DFT results

formula & space group & case & theory & remark & result \\
\hline
Pb$_{5}$SnS$_{2}$Te$_{4}$ & #6 & -2.4% biaxial strain in the (100) plane & PBEsol & - & lowest zone-centre optic mode frequency (negative when imaginary) 28.84 cm⁻¹ \\
Ga$_{2}$AlIn$_{2}$As$_{5}$ & #160 & - & PBEsol & - & lowest zone-centre optic mode frequency (negative when imaginary) 34.76 cm⁻¹ \\
CdZnSn$_{2}$O$_{6}$ & #146 & on the lattice of CoZnSn2O6 & HSE06 & - & lowest zone-centre optic mode frequency (negative when imaginary) 126.0 cm⁻¹ \\
Ta$_{4}$CuGa & #97 & - & PBEsol & - & lowest zone-centre optic mode frequency (negative when imaginary) 80.87 cm⁻¹; ab-plane electron-phonon resistivity at 300 K 70.64 μΩ·cm; e-ph resistivity at 300 K (I ∥ c) 40.47 μΩ·cm; λ$_{e}$-ph 0.450; electronic mean free path at T = 300 K 3.284 nm \\
V$_{2}$AlC MAX phase & #194 & -3% uniaxial strain along [11-20] & r2SCAN & - & lowest zone-centre optic mode frequency (negative when imaginary) 111.8 cm⁻¹ \\
MnZn2CoSe4 & P-42m & +0.75% uniaxial strain along [001] & PBEsol & doubtful & lowest zone-centre optic mode frequency (negative when imaginary) 57.73 cm⁻¹ \\
La$_{4}$AsPI$_{4}$ & #12 & - & r2SCAN+D3(BJ) & - & lowest zone-centre optic mode frequency (negative when imaginary) 55.35 cm⁻¹ \\
ordered Si$_{0.1}$Ge$_{0.9}$ & #119 & - & GFN1-xTB (tight binding) & - & lowest zone-centre optic mode frequency (negative when imaginary) 50.08 cm⁻¹ \\